Task: estimate the a dielectric-dependent hybrid with spin–orbit coupling result for a KNb0.75Ta0.25O3/BaTi0.75Hf0.25O3 heterostructure, strained to BaTi0.75Hf0.25O3 (001) (remark: this method failed a lab check: barrier for electrons).
Answer: ΔE$_c$ (BaTi0.75Hf0.25O3 relative to KNb0.75Ta0.25O3) 0.445 eV